Calculated properties

Formula & Space group & System & Theory & Remark & Result \\
\hline
hydroxylated m-HfO2(-111) with 2.3 terminal and 2.3 bridging OH groups per nm² & - & band of the bend of OH bonded to two Hf (the highest in wavenumber of 5 such; 2 modes per cell) at the reacting site after the step (O)2HfCl2* + H2O → (O)2HfCl(OH)* + HCl (earlier: HfCl4 binds at O-H and loses Cl as HCl, then the grafted group loses Cl as HCl to another O-H), in-plane cell area of 1.3 nm² & PBEsol & not checked against measurements; the product may have lower forms & infrared intensity I⊥ (per cell, field perpendicular to the surface plane) 0.5 km/mol \\
Si32P4O74 supercell representing PSG with Si/P = 8 & - & reaction Si-O + HBr → Si-Br + H-O of one molecule with one Si-O bond, at one typical 1.62 Å bond of the attacked SiO4 unit, leaving O shared by 2 Si with a bond angle of 148°, transition-state values & r2SCAN+rVV10 & the glass is a bond-switching model & r(Si_attacked–O_leaving) 1.85 Å; Si–Br distance (attacked atom to the molecule's Br) 2.61 Å; distance between the attacking molecule's bromine and the transferring hydrogen 1.95 Å; distance between the leaving-group oxygen and the transferring hydrogen 1.04 Å \\
atomic Si adsorbed on Si/Ti-terminated Ti5Si3(0001) & - & - & rev-vdW-DF2 & this method missed its lab check; the program warned about an electronic state & E_f (vs. SiH4(g), H2(g)) -0.47 eV \\
nitrogen substituting for oxygen in amorphous Ga2O3 & - & at an O site with original Ga–O bond lengths of 1.83, 1.90 and 1.93 Å & DD-PBE0 & a learned potential made the glass; not checked against measurements, and a related check on crystals missed; one site in one model & ΔE for filling V_O with ½N2 (q = 0 → -1, EF = E_CBM, negative if favorable) -1.57 eV; ΔE for filling V_O with ½N2 (q = +2 → -1, EF = E_CBM, negative if favorable) -4.64 eV \\
the aqueous reaction HF + Zr(OH)3(OZrF(OH)2) → ZrF2(OH)2 + Zr(OH)4 & - & undissociated molecules at 1 mol/L in pure water, no explicit solvent & r2SCAN-D4/SMD//B3LYP-D4 & checked against only a few measurements; the continuum hydrates HF too weakly & Gibbs free energy change for the reaction at 25 °C -46.4 kJ/mol \\
α-cristobalite SiO2(101) with 4.9 single silanols per nm² & - & Ga atom (in C6H19GaHfN3O2; bonded to 2 O, and to 2 O of the surface) of the adsorbed product of the step Ga-O-H* + Hf(NMe2)4 → Ga-O-Hf(NMe2)3* + HNMe2 (earlier: GaMe3 binds at O-H and loses Me as CH4, then H2O replaces the grafted group's Me with OH, releasing CH4 (twice)), coverage 0.61 per nm² & PBEsol ΔSCF on r2SCAN+rVV10 geometries & its lab check passed, but had no case like this; its calibration, in a metal, may not carry over; the product may have lower forms & Ga 2p3/2 XPS peak position on a binding-energy scale zeroed at the adsorbate-free surface's vacuum level and calibrated with one measured line 1123.53 eV \\
Pt (platinum) & Fm-3m, cubic & suspended (100)-oriented film, 2.94 nm in thickness,, number of atomic layers: 15, T: 300 K, transport axis: [001] & PBEsol + non-self-consistent spin-orbit coupling & not checked against measurements & ballistic conductance per unit width 51.7 G₀/nm; ballistic conductance per unit area 1.36 ×10¹⁵ S/m²; ballistic conductance per unit area relative to bulk 0.774; electrical conductivity normalized to the bulk value for the same constant relaxation time 0.604 \\
gaseous MoH4⁻ & - & quartet, anion of: molybdenum tetrahydride & B2GP-PLYP-D3(BJ)//ωB97X-D3(BJ) & - & electronic energy of the doublet relative to the quartet 0.41 eV \\
amorphous oxide with a metal composition of In:Ga:Zn = 3:1:2 & - & O atom (bonded to 3 In and 1 Zn; 2.92 Å from the defect) at an O vacancy holding two H (charge 0; as two H on metals; the missing O was bonded to 2 In and 1 Ga; nearest metals In at 1.8 Å, Ga at 2.1 Å, In at 2.4 Å, Ga at 3.1 Å and Zn at 3.4 Å) & LAK on r2SCAN geometries & such values missed their lab check; a learned potential made the glass; includes a lasting rearrangement of the glass & ¹⁷O QCC (C_Q) 2.90 MHz \\
O vacancy in low-density a-InGaZnO4 (density 4.75 g/cm³) & - & realization no. 5 of the 168-atom cell & HSE06 + transition-state theory with r2SCAN prefactors & a learned potential made the glass; not checked against measurements; corrected for the glass's own relaxation & Ea of defect diffusion in charge state +2, 100–400 °C 1.45 eV; log10 of the diffusion pre-exponential factor D0 in cm²/s, charge state +2, 100 to 400 °C -1.3 \\
cubic boron arsenide & - & point defect Mo_i & DD-RSH-CAM & a lower state may be missing; this method missed its lab check on levels & photoluminescence linewidth at room temperature for recombination of a conduction-band electron with the defect in charge state +1 0.18 eV \\
unsupported 8-cation-layer ZrO2 (011) slab cleaved from the centrosymmetric orthorhombic Pbcn phase & - & reference cell for hkl: 5.0 × 5.6 × 5.2 Å, adsorbate loading per face: 3 H2O per 38 Å² & r2SCAN+rVV10 & not checked against measurements; the Pbcn crystal isn't quite a minimum; sensitive to the arrangement of H & absolute vacuum-level difference between the two surfaces 0.53 eV \\
WSi2 (tungsten disilicide) & I4/mmm, tetragonal & off-center N_Si & RPBE + defect scattering theory & not checked against measurements; only the initial slope, as a whole at.% may add far less; may not be converged with the cell's size & average residual resistivity per at.% over crystal directions, dilute limit 18.8 μΩ cm per at.% \\
reaction Ru(C2H4)Cp(CO)2* → RuCp(CO)2* + C2H4* on Ru(10-15) & - & - & r2SCAN+rVV10//rev-vdW-DF2 & the same calculation in rev-vdW-DF2 missed its lab check; the saddle is mainly another motion than the bond's breaking & reaction barrier measured from the adsorbed reactant 0.11 eV \\
amorphous Ta2O5 with 4.7 OH per nm² & - & inhibitor layer of trimethoxy(propyl)silane (bound by Si(nPr)(OMe)3 + H* → SiC5H13O2* + CH4O), 1.27 nm² cell & HSE06-D3(BJ)//r2SCAN+rVV10 & r2SCAN+rVV10 missed its lab check on layers' densities and losses; one patch of a glass that a learned potential made; the slab has a lower form & number of molecules per unit area at saturation (until sites run out or further molecules gain over 0.5 eV less than the first) 1.6 molecules per nm² \\
bond-breaking step that turns adsorbed CH3CH(CH3)NCH2 into adsorbed CH3CH(CH3)NCH plus hydrogen adatom on Al/Ni-terminated NiAl(110) & - & - & r2SCAN+rVV10//rev-vdW-DF2 & not checked against measurements & ΔE of reaction with adsorbates at infinite separation -0.37 eV \\
Cu + Rb system (two neutral atoms in free space) & - & Cu → Rb (at rest), vs. E_lab, classical scattering on the repulsive part of V(r), lowest state found & scalar-relativistic r2SCAN & not checked against measurements & Sn at 174 eV 326 eV Å²; Sn at 523 eV 613 eV Å²; Sn at 1744 eV 1160 eV Å²; Sn at 5231 eV 1800 eV Å² \\
CNH* → NH* + C* on Mo(321) & - & - & optB88-vdW//rev-vdW-DF2 & the same calculation in rev-vdW-DF2 missed its lab check & reaction barrier measured from the adsorbed reactant 0.80 eV \\
ZrAl3 (zirconium trialuminide) & I4/mmm, tetragonal & (110) surface, outer planes as cut: Al2Zr2/Al4/Al2Zr2/Al4 at depths of 0.0/1.4/2.8/4.3 Å, axes: 4.0 × 4.0 × 17.3 Å & r2SCAN+rVV10//rev-vdW-DF2 & not checked against measurements & specific surface energy (at mid-range chemical potentials) 2.34 J m-2 \\
Si & Fd-3m & interstitial S at the 90° Shockley partial, Burgers vector 1/6⟨112⟩, line along ⟨110⟩, glide plane (111), core structure: glide set, with the double-period reconstruction, one defect per 15.4 Å of line & r2SCAN & - & distance between S and its closest neighboring atom at the core, charge 0 2.11 Å; Loewdin partial charge of the sulfur atom at the dislocation core, for overall defect charge 0 -0.26 e; distance of the lowest-energy site from the dislocation core centre, charge state 0 2.6 Å; ΔV/V (Voronoi) of its most favorable site in the clean core (q = 0) 4.1 % \\
alpha-alumina & R-3c, rhombohedral & point defect H_i, charge 0, spin 1/2, about S6 symmetry, nucleus: Al with 6 O at 1.85 to 1.97 Å, 3.66 Å from the atom with the most spin, mean of 6 alike & r2SCAN on HSE06 geometries & this charge is never the stable one; the isotropic part lacks core polarization & ²⁷Al isotropic hyperfine coupling constant 5.31 MHz; ²⁷Al dipolar hyperfine coupling b (A∥ = a_iso + 2b) 0.68 MHz \\
gas-phase reaction Si(CH2tBu)(OMe)3 → Si(OMe)3 + CH2tBu & - & - & PBE0-D3(BJ) & - & d(Si-C) to the leaving ligand in the reactant 1.860 Å; total Mayer-Wiberg bond order to the leaving ligand 0.82; relaxed force constant of the cleaved bond, before cleavage 292 N/m; q_Bader(LG), reactant (LG = leaving group) -0.69 e; electronic bond dissociation energy without fragment relaxation 432 kJ/mol \\
amorphous oxide with a metal composition of In:Ga:Zn = 2:1:1 & - & O atom (bonded to 3 In and 1 Zn at 1.94 to 2.19 Å), defect-free, melt-quenched sample 2 & r2SCAN & such values missed their lab check; a learned potential made the glass & ¹⁷O QCC (C_Q) -1.65 MHz; ηQ 0.32 \\
amorphous HfO2 with one added Cu atom & - & averaged over the lowest-energy site in each cell & HSE06 on r2SCAN geometries & not checked against measurements; a learned potential made the glass & (2+/1+) level relative to the valence band maximum 2.27 eV \\